## amorphous Si50B30P20 oxide
r2SCAN with HSE06's shift results
remark: a learned potential made the glass
theoretical Tauc gap: 7.65 eV
refractive index at 633 nm: 1.497

## amorphous As45Ga15S40
a learned potential results
density: 3.710 g/cm³
number density: 39.20 atoms/nm³
mean coordination: 2.843